DFT results

compound, space group, system, method, density of states within about 0.4 eV of the Fermi energy [states/eV per atom]
monoclinic YHfAg, P21/m, -, HSE06, 0.610
monoclinic La4Ga3Si5, Cm, in the unit cell of Sc4Ga3Si5, WC, 0.555